Simulation summary

SnGeSi2O8 (Cmm2) (+0.8% biaxial strain in the (100) plane) was studied in GGA-PBEsol, where its CBM effective mass equals 0.29 mₑ.